Calculations on CoI3 (R-3) (at 1.5 GPa) with HSE06 hybrid DFT yield a theoretical minimum vertical band gap of 1.685 eV.
With r2SCAN+SOC, we obtain for Cs4 I5 Li1 (R-3m, no. 166) a theoretical minimum vertical band gap of 3.928 eV.
With DFT-LDA, we obtain for BaSr3H4As4 (Imm2) a theoretical minimum vertical band gap of 0.829 eV.
With PBEsol+U, we obtain for Ba1 Cu2 O2 (I41/amd, no. 141) a theoretical minimum vertical band gap of 2.053 eV.
Calculations on O12 Pb1 Sr4 Zr3 (Im-3m, no. 229) with r2SCAN meta-GGA yield a theoretical minimum vertical band gap of 3.302 eV.
Calculations on La1 Lu3 O6 (Pmn21, no. 31) (-1% equibiaxial strain in (100)) with HSE06 hybrid DFT yield a theoretical minimum vertical band gap of 3.976 eV.
With r2SCAN meta-GGA, we obtain for Bi2 Cs1 Rb1 Sr2 (P4mm, no. 99) a theoretical minimum vertical band gap of 1.200 eV.
Calculations on Al1 B3 N3 P1 (Cm, no. 8) with GFN1-xTB (tight binding) yield a theoretical minimum vertical band gap of 0.741 eV.
With DD-RSH-CAM+SOC, we obtain for ottemannite tin sesquisulfide a theoretical minimum vertical band gap of 1.405 eV.
Calculations on F1 Ir1 S1 (P3m1, no. 156) with vdW-DF-C09 yield a theoretical minimum vertical band gap of 1.861 eV.
Calculations on Al2 Ge1 N4 Zn1 (I-42m, no. 121) with N12 yield a theoretical minimum vertical band gap of 3.171 eV.
Calculations on Ga2 S2 Te1 (Cc, no. 9) (+3% [100] uniaxial strain) with GW (G₀W₀@PBEsol) yield a theoretical minimum vertical band gap of 2.779 eV.
With HSE06 hybrid DFT, we obtain for Cs1 Cu1 K4 O2 Se1 (P4/mmm, no. 123) a theoretical minimum vertical band gap of 2.594 eV.
With DD-PBE0, we obtain for Pt1 S3 Se1 Sn1 (Cm, no. 8) a theoretical minimum vertical band gap of 1.751 eV.
Calculations on Cs1 F4 Ga1 (P4/mmm, no. 123) with optB88-vdW yield a theoretical minimum vertical band gap of 5.815 eV.
Calculations on Ca1 N2 Ti1 (Pmmn, no. 59) with TASK yield a theoretical minimum vertical band gap of 1.347 eV.